First-principles data

Within r2SCAN, a Ga atom (bonded to 5 O; 3.67 Å from the defect) at an O vacancy holding one H (charge +1; as H on metal; the missing O was bonded to 2 Ga and 2 Zn; nearest metals Zn at 1.6 Å, Zn at 2.2 Å, Ga at 2.3 Å, Ga at 2.6 Å and Ga at 3.5 Å) in amorphous InGaZnO4 (cooled at 3 K/ps) (remark: such values missed their lab check; a learned potential made the glass) is found to have a ⁷¹Ga QCC (C_Q) of 19.0 MHz and a quadrupolar asymmetry of 0.65.

A Ga atom (bonded to 5 O at 1.86 to 2.06 Å) (the 3rd highest in coupling of 3 such) in In-Ga-Zn oxide (amorphous, 2:2:1 metal atomic ratio) (no defects, quench #5) was studied in r2SCAN (remark: such values missed their lab check; a learned potential made the glass; the sign means little, as η is near 1), where its ⁷¹Ga QCC (C_Q) equals -12.7 MHz and its quadrupolar asymmetry equals 0.99.

Within r2SCAN, a Ga atom (bonded to 5 O at 1.88 to 2.01 Å) (the 2nd highest in coupling of 3 such) in amorphous Ga2O3 (defect-free, quenched sample 3) (remark: such values missed their lab check; a learned potential made the glass) is found to have a ⁷¹Ga QCC (C_Q) of 15.9 MHz and a quadrupolar asymmetry of 0.16.